{"formula": "In2AlPAs2", "sg": "P-3m1", "case": "V_As[0], 24-site supercell, all Δμ = 0 relative to the elemental phases", "xc": "r2SCAN", "ΔEf [eV]": 0.42}
{"formula": "Y2Ni4CuAs3", "sg": "P-4m2", "case": "V_Ni[0] (site 1 of 3), 30-site supercell, all Δμ = 0 relative to the elemental phases", "xc": "r²SCAN+rVV10", "ΔEf [eV]": 0.55}
{"formula": "Mg3RhAg2", "sg": "P-3m1", "case": "Mg_Rh[0], 48-site supercell, all Δμ = 0 relative to the elemental phases", "xc": "MACE-MPA-0 (machine-learned potential)", "ΔEf [eV]": 1.15}
{"formula": "BaAs2Te2Se6", "sg": "P-1", "case": "V_Se[0] (next to 2 As), 33-site supercell, all Δμ = 0 relative to the elemental phases", "xc": "PBEsol", "ΔEf [eV]": 1.14}
{"formula": "Hf2TaMoSi2", "sg": "Pmc21", "case": "Ta_i[0], 24-site supercell, all Δμ = 0 relative to the elemental phases", "xc": "HSE06", "remark": "doubtful: it includes the strain energy of another functional's geometry", "ΔEf [eV]": 7.33}
{"formula": "In7AlSb8", "sg": "Amm2", "case": "V_In[0] (site 2 of 4), 32-site supercell, all Δμ = 0 relative to the elemental phases", "xc": "PET-OMat-S (machine-learned potential)", "ΔEf [eV]": 2.08}
{"formula": "Hf3SiC", "sg": "Cmcm", "case": "neutral Si vacancy, 30-atom cell, from the pure elements", "xc": "SevenNet-0 (machine-learned potential)", "ΔEf [eV]": 2.96}
{"formula": "Nb2CSb", "sg": "R-3m", "case": "V_Sb[0], 28-site supercell, all Δμ = 0 relative to the elemental phases", "xc": "HSE06", "remark": "doubtful: it includes the strain energy of another functional's geometry", "ΔEf [eV]": 2.25}
{"formula": "TiPdNi4", "sg": "F-43m", "case": "Ti_Pd[0], 24-site supercell, all Δμ = 0 relative to the elemental phases", "xc": "LDA", "remark": "doubtful: it includes the strain energy of another functional's geometry", "ΔEf [eV]": -1.00}
{"formula": "Ba2Sr7", "sg": "P-31m", "case": "neutral H interstitial, 27-atom cell, Ba-rich", "xc": "PBEsol+D3", "remark": "doubtful: it includes the strain energy of another functional's geometry", "ΔEf [eV]": -1.12}
{"formula": "In7P2Sb5", "sg": "P1", "case": "V_P[0] (site 1 of 2), 28-site supercell, all Δμ = 0 relative to the elemental phases", "xc": "PET-MAD-S 1.6 (machine-learned potential)", "ΔEf [eV]": 2.37}
{"formula": "Ca3LaNi8", "sg": "R3m", "case": "V_Ni[0] (site 1 of 4), 36-site supercell, all Δμ = 0 relative to the elemental phases", "xc": "LDA", "remark": "doubtful: it includes the strain energy of another functional's geometry", "ΔEf [eV]": 1.54}
{"formula": "ScRhGaAl4", "sg": "P4/mmm", "case": "V_Al[0], 28-site supercell, all Δμ = 0 relative to the elemental phases", "xc": "r²SCAN+SOC", "ΔEf [eV]": 1.85}
{"formula": "Ni3InSnSe2", "sg": "R-3m", "case": "Sn_Ni[0], 28-site supercell, all Δμ = 0 relative to the elemental phases", "xc": "AM05", "remark": "doubtful: it includes the strain energy of another functional's geometry", "ΔEf [eV]": 1.96}
{"formula": "Al5PSb4", "sg": "Imm2", "case": "neutral Al vacancy (next to 2 P and 2 Sb), 70-atom cell, from the pure elements", "xc": "PET-MAD-S 1.6 (machine-learned potential)", "ΔEf [eV]": 2.70}
{"formula": "Pb6S5Te", "sg": "C2/m", "case": "V_S[0] (site 2 of 3), 36-site supercell, all Δμ = 0 relative to the elemental phases", "xc": "r2SCAN", "ΔEf [eV]": 2.55}